First-principles data

r²SCAN predicts that a (411)-oriented surface of MnFe₈ (I4/mmm) has a surface energy of 2.50 J/m². r2SCAN+rVV10 gives a (022̄1)-oriented surface of Rb₃SbTe₃Se (R3m) a surface energy of 0.29 J/m².